First-principles data

crystal; case; functional; remark; Bader charge on Se at the site of attack [e]; QTAIM charge of the leaving Se atom [e]; Bader effective charge of the S atom originating from the molecule [e]; QTAIM charge of the transferred H atom [e]
amorphous-phase GeSe₂; reaction Se-Se + H2S → Se-SH + H-Se of one molecule with one Se-Se bond, at one 2.36 Å bond picked as typical, with the attacked Se bonded to 1 Se and 1 Ge, and the leaving Se to 1 Ge and 1 Se at an angle of 98° to the bond, in the product; r2SCAN+rVV10; a learned potential made the glass; -0.08; -0.16; -0.13; -0.04